Simulation summary

According to the filling of voids (r²SCAN), GeSi7 [P-43m, #215] (element: Li) has a Li atoms taken up per formula unit of 4.
According to the filling of voids (a learned potential's choice of filling), FeAsO3 [R-3, #148] (element: Li) has a Li atoms taken up per formula unit of 1.
According to the filling of voids (a learned potential's choice of filling), K2VO(P2O7) [P212121] has a Li atoms taken up per formula unit of 1.
According to the filling of voids (r²SCAN), thallium tungsten oxide (Tl2WO6) [P2/c, #13] (element: Li) has a Li atoms taken up per formula unit of 1.